| Formula | Symmetry | Functional | Theoretical gap in the insulating spin channel at the face [eV] |
|---|---|---|---|
| Mn2AsTe | I-42d | the study of a magnetic slab (r2SCAN) | 2.17 |